BeMg3S2Te2 (space group R3m)
functional: HSE06
volume: 25.1 Å³ per atom